[PBEsol] (100)-oriented monoclinic AgCu2Sn2 surface in #12, 7.7 Å thick film: work function φ = 4.30 eV
[LDA] BaCu2As2, film with its surfaces parallel to the (101) planes, thickness: approx. 8 Å, indexing: ordered cell, substitution: P for outermost As: work function φ = 4.54 eV
[PBE] rhombohedral Si2CGe in #160: DOS within ~0.4 eV of EF = 0.210 states/eV per atom
[revPBE] hexagonal Ta2NbN3 in #174, neutral Nb_Ta (6-fold site), 36-atom simulation cell: DOS within ~0.4 eV of EF = 0.123 states/eV per atom
[revTPSS] 4H-SiC in P63mc, B substituting for Si (site 2 of 2), 1 in 16 (remark: doubtful: it includes the strain energy of another functional's geometry): substitution energy E_sub = 2.54 eV
[PBE+D3(BJ)] monoclinic arsenic(III) telluride in #12, 2D form, 4-layer: IP = 4.70 eV
[LDA] CoNiGeSi3, (11-20) film, about 8 Å thick: calculated E_gap = 0.00 eV
[PBEsol] monoclinic W2GeSi3 in #10, Zn_Ge, 1 of 4 replaced: substitution energy E_sub = 0.37 eV
[r2SCAN+D3(BJ)] rhombohedral Al2TeSe in #160, 2D form, 1-layer-thick film (remark: doubtful): CBM depth below vacuum = 3.70 eV
[optB88-vdW] HfTiO4 in C2/m, (001) surface, 19.5 Å film (remark: doubtful: it includes the strain energy of another functional's geometry): surface energy per unit area = 1.44 J m⁻²
[PBE] (010)-oriented orthorhombic PdAuSn8 surface in #21, 5.9 Å thick film: work function φ = 4.11 eV
[r2SCAN] orthorhombic VHf2NbC4 in #47, N_C (next to 4 Hf and 2 V), 25% N doping: DOS within ~0.4 eV of EF = 0.462 states/eV per atom
[PBEsol] (010)-oriented orthorhombic titanium monosilicide surface in #65, 8.4 Å thick film: DOS within ~0.2 eV of EF = 0.903 states/eV per atom
[rigid-ion Morse (force field)] (001)-oriented monoclinic zirconium titanate surface in #13, 7.6 Å thick film: surface energy per unit area = 1.44 J m⁻²
[HSE06] anatase hafnium dioxide in #141: calculated E_gap = 6.11 eV; vs experimental value: HfO2 (phase not stated): band gap 5.68 eV (approximate value)
[PBE+D3(BJ)] trigonal InGaSeTe in #156, 2D form, 2-layer: harmonic mean of the directional hole effective masses = 1.783 m0
[WC] monoclinic Ga2Al3Sb5 in #8, neutral V_Sb (site 2 of 5), 30-atom cell, chemical potentials of the pure elements (remark: doubtful: it includes the strain energy of another functional's geometry): defect formation enthalpy ΔHf = 3.41 eV
[r2SCAN] sinoite (disilicon dinitride oxide), Al_Si, 1 of 12 replaced: largest atomic spin magnetic moment = 0.121 μB
[MACE-MPA-0 (machine-learned potential)] hexagonal diamond Si in P63/mmc, (11-20) surface, 3.8 Å film, hydrogen-capped: surface energy γ relative to the bulk crystal and gas-phase H2 = -0.022 J m⁻²
[PBEsol] C49 TiSi2 in Cmcm, (001) surface, 8.9 Å film: average nearest-neighbor distance = 2.464 Å, slab thickness between the outermost nuclei = 7.334 Å, smallest interatomic separation = 2.366 Å
[PBE0@PBE] diamond (carbon), (110)-oriented surface, H-passivated thin film, t = 5.1 Å: CBM depth below vacuum = 0.59 eV
[PBE] monoclinic Hf3ZrS4Se4 in #6, 2D form, 1-layer-thick film: calculated smallest direct gap = 0.738 eV
[LDA] YCI in C2/m, sheet, 1 layer (remark: doubtful: it includes the strain energy of another functional's geometry): ΔEf = -1.07 eV per atom
[r2SCAN+D3(BJ)] orthorhombic Zr2SiGe in #31: cell volume per atom = 17.9 Å³ per atom